Computed values

We ran r2SCAN meta-GGA on the P_i defect in molybdenum mononitride (#62) (P takes a site of N and pushes that atom out, under 1 bar of P2, if no compound forms) (remark: not checked against measurements; the defect's cell may have distorted, which slightly raises its energy; the small cell strains the interstitial, raising its energy) and found that its base-10 logarithm of the solid solubility of phosphorus at 100 °C in atoms per matrix atom is -54.1, its base-10 logarithm of the solid solubility of phosphorus at 400 °C in atoms per matrix atom is -32.1 and its base-10 logarithm of the solid solubility of phosphorus at 800 °C in atoms per matrix atom is -21.9. When P trapped at a vacancy in Ti (P63/mmc) (vacancies in equilibrium, under 1 bar of P2, if no compound forms) is calculated with r2SCAN meta-GGA (remark: not checked against measurements; beyond the dilute limit, so only a formal value), the base-10 logarithm of the solid solubility of phosphorus at 100 °C in atoms per matrix atom is 32.9, the base-10 logarithm of the solid solubility of phosphorus at 400 °C in atoms per matrix atom is 16.4 and the base-10 logarithm of the solid solubility of phosphorus at 800 °C in atoms per matrix atom is 8.8.